baddeleyite-type HfO₂, Al–Y defect pair (AlHf–YHf), charge -1, spin 1/2, about C1 symmetry, nucleus: Hf with 7 O at 2.07 to 2.21 Å, 3.17 Å from the atom with the most spin
functional: PBEsol on HSE06 geometries
remark: this charge is never the stable one
local spin population from Voronoi analysis: -0.004 electrons

α-cristobalite SiO2(101) with 4.9 single silanols per nm², Si atom (in C3H9ClSbSeSi; bonded to 3 C and Se) of the adsorbed product of the step O-SbCl2* + Se(SiMe3)2 → O-SbCl(Se(SiMe3))* + SiMe3Cl (earlier: SbCl3 binds at O-H and loses Cl as HCl), coverage 0.61 per nm²
functional: HSE06 ΔSCF on r2SCAN+rVV10 geometries
remark: not checked against measurements; the product may have lower forms; less sure, as electrons probably drifted into a level that the hole pulls down
core-level Si 2p3/2 binding-energy shift (relative to Si bonded to 3 C and Se in gaseous Se(SiMe3)2): -0.12 eV